Formula	System	Theory	Remark	Result
low-cristobalite SiO2(101) carrying 4.9 single (Q³) SiOH groups per 100 Å²	reaction OH* + tBuOH → OtBu* + H2O (surface group's replacement), cell area 1.63 nm²	transition-state theory on HSE06-D3(BJ)//r²SCAN+rVV10 with a ωB97M-V cluster correction	not checked against measurements	log10 of the rate constant of crossing the barrier in s⁻¹ (from the adsorbed state, 100 °C) -7.6; log10 of the rate constant of crossing the barrier in s⁻¹ (from the adsorbed state, 200 °C) -3.3; log10 of the rate constant of crossing the barrier in s⁻¹ (from the adsorbed state, 300 °C) -0.5; log10 of the rate constant of crossing the barrier in s⁻¹ (from the adsorbed state, 400 °C) 1.4
otherwise clean Ge(001)-2×1	reaction SiH3* → SiH2* + H* (decomposition of an adsorbed fragment; the group's H moves to a surface Ge atom that is three or more bonds from its site, and its Si atom bonds to a surface Ge atom that is two bonds from its site) at the two atoms of one dimer (Ge-SiH3 and Sn-H), 2.56 nm² cell	transition-state theory on HSE06-D3(BJ)//r²SCAN+rVV10	r2SCAN+rVV10 missed its lab check on barriers; a bare dimer is flat rather than buckled in some state; a spin crossing wasn't calculated; a structure isn't fully relaxed	log10 of the rate constant of crossing the barrier in s⁻¹ (300 °C) 1.8; log10 of the rate constant of crossing the barrier in s⁻¹ (400 °C) 3.4; log10 of the rate constant of crossing the barrier in s⁻¹ (500 °C) 4.6